With r2SCAN, we obtain for Sc3InBi2O4 (space group Amm2, #38) a calculated E_gap of 0.0 eV.
With SCAN, we obtain for NbAu4 (space group I4/m, #87) (-2.4% uniaxial deformation along [001], cell otherwise fixed) a calculated E_gap of 0.0 eV.
Calculations on PbP2Te4 (space group R-3m) (on the lattice of PbAs2Te4) with LDA yield a calculated E_gap of 0.0 eV.
With r2SCAN, we obtain for InGa2Al3As4Sb2 (space group Cm) (+1.5% uniaxial strain along [100]) a calculated E_gap of 0.5 eV.